First-principles data

1. cubic SmTl [Pm-3m]: DFT (PBEsol) DOS within ~0.2 eV of EF 5.051 states/eV per atom, avg. Fermi velocity vF 0.774 10⁵ m/s, DOS spin polarization near EF 88.67 %, largest on-site spin moment 5.736 μ_B
2. epsilon-indium sulphide: GW (G₀W₀@r²SCAN) theoretical max. energy gap near EF 1.244 eV, theoretical energy separation between the highest filled and lowest empty states 1.244 eV; vs experimental value: In2S3 (β, I41/amd): band gap = 2.0 eV (direct)
3. OsO2Cl2 [I4/mmm]: rMS-RPBEl net spin moment 0.1 μB/atom
4. Tl2MnBrCl5 [I4mm]: DFT (PBEsol) formation energy per atom -1.0 eV atom⁻¹
5. monoclinic Pb₂RuBiO₆(001) surface [P2₁/c], film thickness 16.6 Å: DFT (r2SCAN) (remark: not the ground state) surface formation energy 0.5 J m⁻²
6. Ta2Mo2S7Te [P3m1], neutral Mo vacancy (site 2 of 2), 36-atom cell, from the pure elements: DFT (LDA) (remark: doubtful: it includes the strain energy of another functional's geometry) energy of formation 6.3 eV
7. Nb2S [C2/m], N substituting for S (site 1 of 2), 1 in 12: DFT (r2SCAN) DOS within ~0.4 eV of EF 0.536 states/eV per atom
8. UPS [P4/nmm], (100) surface, 9.3 Å film: DFT (PBEsol) mean nearest-neighbour distance 2.610 Å, film thickness measured between the outermost atomic centers 7.605 Å, closest atom–atom distance 2.487 Å
9. trigonal NbWTe₄ [P-3m1], neutral Nb vacancy (V_Nb), 48-atom supercell, referenced to the pure elements: MACE-MPA-0 (machine-learned potential) (remark: doubtful: it includes the strain energy of another functional's geometry) energy of formation 2.8 eV
10. triclinic Ga₂NP [P1]: DFT (PBEsol) (remark: doubtful: it relaxed to a cell whose proportions differ from the given one's by over 8%) reciprocal of the direction-averaged inverse hole effective mass 0.430 m_0
11. GaAlB2N4 [P3m1]: MACE-MPA-0 (machine-learned potential) elastic stiffness constant C44 91.43 GPa, ν_VRH 0.277, empirical-model Hv 19.50 GPa
12. ZrNbO4 [I41md]: PBEsol+DMFT maximum long-time d-shell magnetic moment in the paramagnetic phase 0.487 μ_B, largest instantaneous d-shell magnetic moment 1.478 μ_B, ratio of the quasiparticle effective mass to the band mass 1.512
13. monoclinic Ta₃TiC₃Si [Cm], neutral C vacancy (V_C) (next to 4 Ta and 1 Ti), 24-atom supercell, referenced to the pure elements: PET-OMAD-S (machine-learned potential) energy of formation 1.3 eV
14. tetragonal Rb₂MgCl₂Br₂(100) surface [I4/mmm], film thickness 12.5 Å: DFT (PBEsol) EA 2.0 eV
15. In3GaTe3Se, sheet: hybrid DFT (HSE06) (remark: doubtful) EA 4.2 eV
16. orthorhombic Sr₂Au(001) surface [Pnnm], film thickness 6.7 Å: optB88-vdW (remark: doubtful: it includes the strain energy of another functional's geometry) surface formation energy 0.6 J m⁻²
17. orthorhombic Ta₃Ru₄Cu [Pmmm], neutral Cu-on-Ta antisite defect (Cu_Ta) (8-fold site), cell size N_atoms = 32: r²SCAN+D3(BJ)-ATM DOS within ~0.4 eV of EF 0.459 states/eV per atom
18. orthorhombic MnIrCoPb [Imm2]: DFT (r2SCAN) net spin moment 1.3 μB/atom
19. SrAgAl6 [P4/mmm], neutral Sr vacancy, 32-atom cell: vdW-DF2 DOS within ~0.4 eV of EF 0.290 states/eV per atom
20. Al5As3Sb2 [Cm]: hybrid DFT (HSE06) formation energy per atom -0.5 eV atom⁻¹
21. orthorhombic Ti₃MoCo₂Si₃ [Amm2], Hf atom occupying a Ti lattice site (Hf_Ti) (site 2 of 2), substituted fraction x = 1/12: hybrid DFT (HSE06) DOS within ~0.4 eV of EF 0.349 states/eV per atom
22. orthorhombic Zr₆FeCo₅ [Cmmm]: DFT (PBEsol) volume 16 Å³ per atom
23. monoclinic SrTcO₃(100) surface [C2/m], film thickness 12.2 Å: r²SCAN+D3(BJ)-ATM EA 3.0 eV
24. tetragonal Nb₈Au(100) surface [I4/mmm], film thickness 14.5 Å: DFT (PBEsol) theoretical band gap 0.0 eV